PBE+D3(BJ) gives the tetragonal CaBe2Ge2 (100) surface (No. 129) (6.1 Å film) a calculated E_gap of 0.0 eV.
PET-OMAD-S (machine-learned potential) gives a neutral V_N center (next to 4 Hf and 2 Ti) in tetragonal ordered Hf0.5Ti0.5N (No. 123) (32-atom cell, from the pure elements) a formation energy E_f of 3.5 eV.